| formula | symmetry | case | theory | remark | result |
|---|---|---|---|---|---|
| Ir(111) slab with a p(2×2) array of O adatoms in threefold fcc positions (¼ monolayer) | - | Cl atom (in AlCl2; bonded to Al) of reacted AlMeCl2 (split into AlCl2 (on Ir and O) and CH3 (on O)), adsorbed at an areal density of 0.98/nm² | r2SCAN on r2SCAN+rVV10 geometries | other products may be lower | Bader charge of Cl (ground state) -0.80 e; Bader charge of Cl (with the core hole, counting its charge) -0.01 e; adsorbate's gain of Bader electrons with the core hole (which overstates the charge transfer) 0.43 |
| adsorbate-free W (110) facet | - | Cl atom (in Cl4Ta; bonded to Ta, and to W of the surface; one of 3 alike) of reacted TaCl5 (split into Cl4Ta (on W) and Cl (on W)), adsorbed at an areal density of 0.88/nm² | r2SCAN on r2SCAN+rVV10 geometries | other products may be lower | Bader charge of Cl (ground state) -0.61 e; Bader charge of Cl (with the core hole, counting its charge) -0.06 e; adsorbate's gain of Bader electrons with the core hole (which overstates the charge transfer) 0.69; range of the initial-state Cl 2p3/2 shifts over the like atoms (highest less lowest) 0.27 eV |
| AlN(10-10), with one F on each top Al and one H on each top N | - | Cl atom (bonded to Hf; one of 4 alike) of intact adsorbed HfCl4, adsorbed at an areal density of 1.08/nm² | r2SCAN on r2SCAN+rVV10 geometries | - | Bader charge of Cl (ground state) -0.56 e; Bader charge of Cl (with the core hole, counting its charge) 0.13 e; adsorbate's gain of Bader electrons with the core hole (which overstates the charge transfer) 0.10; range of the initial-state Cl 2p3/2 shifts over the like atoms (highest less lowest) 0.11 eV |
| Mo | Im3̄m, #229 | Cl–vacancy complex, Cl in 9-fold Mo coordination | r2SCAN | - | Bader charge of Cl -0.80 e; Bader volume of Cl 15.1 Å³ |